HSE06-D3(BJ)//r²SCAN+rVV10 gives the etch step (*C)SiF3 + HF(g) → *CH + SiF4(g) (HF breaking the last Si-C back bond; once the site has reacted with 2 HF) on H-covered 4H-SiC(0001) with one adatom bound to each topmost Si (0.98 nm² surface cell) (remark: on the hexagonally stacked one of this polytype's two terraces; other bonds change too; the saddle covers only a later part of the step) a theoretical thin-slab bandgap (transition state, surface states included) of 2.23 eV.

PBEsol with a finer k-mesh on r²SCAN+rVV10 geometries gives wurtzite ZnO(0001) sandwiched between short-circuited W-terminated WN(0001) electrodes (8 cation planes thick, NiAs-type WN strained to fit the film, single domain) (remark: the same calculation in HSE06 missed its lab check; an interface reacted; carriers spilled into the film in r2SCAN+rVV10, so barriers and fields reflect a pinned band edge, not the interface) a Schottky barrier for electrons Φ_Bn (P away from the contact) of -0.08 eV, an electron SBH at the interface on the head side of the polarization vector of -1.41 eV, a hole injection barrier at the electrode from which the polarization points away of 0.79 eV and a Φ_p (P pointing toward the interface) of 2.13 eV.

r²SCAN predicts that Si on Hf's site next to a vacancy of O in monoclinic HfO2 [P21/c] (on the O site with 3 Hf neighbours at a mean 2.08 Å, net spin 0 μB at charge 0 and 1 μB at charge -1) (remark: one vibration describes it poorly; from an extrapolated curve; such values missed their lab check) has a Huang-Rhys parameter for charge state -1, from the relaxed geometry of charge state 0 of 49.

harmonic transition-state theory on RPBE//rev-vdW-DF2 gives HCOOH* → COOH* + H* on Ir(111) precovered with 3.9 CO/nm² (surface cell area 1.03 nm²) (remark: the reactant is unbound in this method, so this means little) a log10 of the forward rate constant in s⁻¹ at 200 °C of 3.8, a log10 of the forward rate constant in s⁻¹ at 300 °C of 5.4 and a log10 of the forward rate constant in s⁻¹ at 400 °C of 6.5.

r²SCAN+rVV10 gives the reaction O-H* + TiCl4 → O-TiCl3* + HCl (first ligand exchange) on (OH + H)/AlN(10-10) at a coverage of one OH on each surface Al and one H on each surface N (0.93 nm² supercell) (remark: other bonds change too) a theoretical thin-slab E_g including surface states after reaction and desorption of any gaseous byproduct of 3.31 eV.

r²SCAN gives oxygen vacancy near the HfSiO4/Si(001) interface (4.0 Å into the amorphous HfSiO4 from interface 1, the upper (001) face of Si against HfSiO4, at a site bonded to 2 Hf + 1 Si, Fermi level at the VBM of Si, against O2 molecules) (remark: one site in one model; includes a wider rearrangement of the stack; a nearby site is lower; a lower state of another sort isn't counted; the defect moves or rebonds away from this site; not converged with the cell's size; a lower structure may be missing; not checked against measurements) a formation energy (q = +2) of 5.11 eV.

ωB97M-V//ωB97X-D3(BJ) predicts that the process TaCl4(NiPr2)(g) + e⁻ → TaCl3(NiPr2)(g) + Cl⁺(g) + 2e⁻ (remark: not checked against measurements) has a reaction threshold energy from thermochemistry at 0 K of 16.57 eV.

r²SCAN on HSE06 geometries predicts that Ru on the Zr site in baddeleyite (O2Zr) (charge +1, spin 3/2, about C1 symmetry, nucleus: O with 1 Ru at 2.04 Å and 3 Zr at 2.21 to 2.51 Å, 2.04 Å from the atom with the most spin) has a ¹⁷O C_Q of -3.49 MHz and a net spin within the atom's Voronoi cell of 0.113 electrons.

G0W0@ωB97X-D3(BJ)//ωB97X-D3(BJ) predicts that gaseous Ge(SMe)4 (name: tetrakis(methanethiolato)germane) has an ionization energy of occupied level 1, counted from the highest, degenerate levels grouped of 9.0 eV, an ionization energy of occupied level 2, counted from the highest, degenerate levels grouped of 9.2 eV, an ionization energy of occupied level 3, counted from the highest, degenerate levels grouped of 10.3 eV, an ionization energy of occupied level 4, counted from the highest, degenerate levels grouped of 11.0 eV, an ionization energy of occupied level 5, counted from the highest, degenerate levels grouped of 12.4 eV and an ionization energy of occupied level 6, counted from the highest, degenerate levels grouped of 12.4 eV.

transition-state theory on HSE06-D3(BJ)//r²SCAN+rVV10 gives the reaction AsH2C(CH3)3(g) + CH3* → AsHC(CH3)3* + CH4(g) (exchange with a surface group; the molecule's H atom bonds to the surface group's C atom, and the rest of the molecule stays on the surface) at a surface In atom on otherwise adsorbate-free InP(110) surface (H adsorbed on a neighbouring P atom, 1.47 nm² slab cell) (remark: not checked against measurements) a log k (base 10, s⁻¹) referenced to the adsorbed state, T = 400 °C of 4.2, a log k (base 10, s⁻¹) referenced to the adsorbed state, T = 550 °C of 5.7 and a log k (base 10, s⁻¹) referenced to the adsorbed state, T = 700 °C of 6.7.

optB88-vdW//rev-vdW-DF2 gives the reaction Pt(Cp)* + O* → Pt* + cyclo[CH(O)CHCHCHCH]* on Pt(111) (remark: this method puts whole depositions too far uphill) a reaction energy E_rxn, non-interacting separate adsorbates of 0.30 eV.

rev-vdW-DF2//r²SCAN+rVV10 gives the removal of one surface atom as WI4(g) on I-covered W(110) at a coverage of 7.1 I atoms/nm², starting from the clean surface (0.85 nm² surface cell) (remark: not checked against measurements; an upper bound) an energy required for removal at the least strongly held site found, any ligands being taken from the surface of 9.29 eV.